Simulation summary

- amorphous SiO2 surface at a coverage of 4.1 Si-CH3 groups per nm², O atom (in O4Ru; bonded to Ru; one of 2 alike) of reacted RuO4 (turned into CH3O4Ru (with CH3 from the slab, on Si)), coverage 0.69 per nm²: r2SCAN ΔSCF on r2SCAN+rVV10 geometries (remark: its lab check passed, but had no case like this; one small patch, and a learned potential made the glass; other products may be lower; less sure, as electrons probably drifted into a level that the hole pulls down) O 1s XPS binding energy referred to the vacuum level of the surface before adsorption and calibrated to a single measured peak 537.00 eV, O 1s binding energy shift relative to the substrate peak -0.33 eV, final-state (screening) contribution to the O 1s binding energy shift from the substrate line -1.64 eV
- bare α-Al2O3(0001), surface O atom (bonded to 2 Al, and to Mo of the adsorbate; 0.4 Å above the adsorbate-free surface's top heavy atom) beside reacted MoF6 (split into F4Mo (on Al and O) and 2 × F (on Al)), coverage 0.73 per nm²: PBEsol ΔSCF on r2SCAN+rVV10 geometries (remark: its lab check passed, but had no case like this; other products may be lower; less sure, as electrons probably drifted into a level that the hole pulls down) O 1s XPS binding energy referred to the vacuum level of the surface before adsorption and calibrated to a single measured peak 537.04 eV, O 1s binding energy shift relative to the substrate peak 1.58 eV
- clean m-HfO2(001), O atom (bonded to H and C, and to Hf of the surface; donating an H bond to O) of intact adsorbed acetic acid, coverage 0.95 per nm²: HSE06 ΔSCF on r2SCAN+rVV10 geometries (remark: its lab check passed, but had no case like this; the surface is metastable, as it has a lower form; at best metastable, as a reacted form is lower; a bond of the surface opens) O 1s XPS binding energy referred to the vacuum level of the surface before adsorption and calibrated to a single measured peak 538.73 eV, O 1s binding energy shift relative to the substrate peak 2.68 eV